Computed values

compound; case; functional; remark; result
gaseous BEt; name: ethylboron; ωB97M-V without VV10//ωB97X-D3(BJ); -; permanent dipole moment (PDM) 2.91 D
H⁺ fragment ion production via e⁻ + PHCl2 → PCl2 + H⁺ + 2e⁻ in the gas phase; -; ωB97M-V//ωB97X-D3(BJ); not checked against measurements; thermodynamic threshold (T = 0 K) 16.51 eV
reduced-density amorphous InGaZnO4 (ρ = 5.24 g cm⁻³); "Zn atom (bonded to 4 O; 2.37 Å from the defect) at interstitial H (charge -1; as a hydroxyl; nearest metals Zn at 2.4 Å, Zn at 2.4 Å, Ga at 2.7 Å, In at 3.0 Å and Zn at 3.4 Å)"; r2SCAN; "not checked against measurements; a learned potential made the glass; metals trap two of the electrons, and in HSE06 such forms are almost never as stable as charge +1; includes a lasting rearrangement of the glass; without the cell's charged background, about 0.2 eV higher per unit of positive charge; with the core hole its sign may differ"; "Zn 1s XPS binding energy shift (initial-state approximation) referenced to the mean of all Zn sites in the defect-free film -0.55 eV; defect-induced initial-state shift in the Zn 1s binding energy of the same atom -0.37 eV"
Zn atom inserted into amorphous Ta4N5; largest-void insertion with ionic relaxation, mean of the per-site values; r2SCAN; "this method missed its lab check; a learned potential made the glass; the glass settled further at some sites; single hops understate the barrier to diffusion"; "lowest hopping barrier (single jump) 1.10 eV; solution energy at the transition state of the lowest-barrier hop (bulk Zn reference) 2.20 eV"
gas-phase ion-pair formation e⁻ + RhCp(CO)(SMe2) → RhCp(SMe2)⁻ + CO⁺ + e⁻; -; PBE0-D3(BJ)//ωB97X-D3(BJ); not checked against measurements; thermodynamic threshold (T = 0 K) 15.81 eV
amorphous SiO2 with 4.1×10¹⁴ OH/cm²; "reaction O-H* + MoOCl4 → O-MoOCl3* + HCl at a full inhibitor layer of bis(dimethylamino)dimethylsilane (bound by SiMe2(NMe2)2 + H* → SiC4H12N* + C2H7N; 2.1 per nm²), at a gas pressure of 10 Pa, in a 1.45 nm² simulation cell"; transition-state theory on r²SCAN+rVV10; "not checked against measurements; one patch of a glass that a learned potential made; the adsorbed precursor is ionized, so this holds only at about one per cell; the slab has a lower form; with estimated vibrations"; "Arrhenius activation energy of the surface reaction starting from the adsorbed state at 400 °C 1.01 eV; log10 of the first-order pre-exponential factor for reaction of the adsorbed species in s⁻¹ at 400 °C 11.8; log10 of the surface reaction rate constant relative to the adsorbed state, k in s⁻¹, T = 400 °C 4.2"
Ti-doped t-ZrO2 (P42/nmc, 6.25% Ti on cation sites); 0 GPa, Zr30Ti2O64 quasirandom supercell, single configuration; r²SCAN+rVV10; "not checked against measurements; the cell is held, and may deform if free"; average ion-clamped dielectric constant ε∞ 5.16
gas-phase dissociative ionization e⁻ + GeCl3(OtBu) → GeCl2(OtBu)⁺ + Cl + 2 e⁻; -; ωB97M-V//ωB97X-D3(BJ); not checked against measurements; thermodynamic threshold (T = 0 K) 11.57 eV
Si in place of one Ir atom 1.8 Å below the Ir(100) surface; -; rev-vdW-DF2; the real surface reconstructs, unlike this one; "z(Si) − z(top atoms of clean surface) -1.81 Å; off-centre displacement of the silicon atom 0.01 Å; nearest-neighbor Si–Ir distance 2.57 Å; net Bader charge of Si 1.11 e; largest atomic displacement in the host lattice 0.08 Å"
wurtzite AlN with Yb on 25% of the cation sites; stress-free, one quasi-random Al36Yb12N48 cell, single domain; HSE06; the same calculation in r2SCAN+rVV10 missed its lab check; "piezoelectric coefficient d33 12.8 pm/V; piezoelectric coefficient d31 -5.3 pm/V; piezoelectric coefficient d15 -3.5 pm/V; piezoelectric strain coefficient d33,f of a laterally clamped film, along c 7.80 pm/V"
the reaction BF3* → BF2* + F* on Ru(0001); -; r²SCAN+rVV10//rev-vdW-DF2; not checked against measurements; ΔE_rxn (species adsorbed separately) 0.38 eV
the Σ55 (756)[11-2] symmetric tilt grain boundary in bcc Nb; -; PBEsol; the same calculation in r2SCAN missed its lab check; EGB 1.321 J m⁻²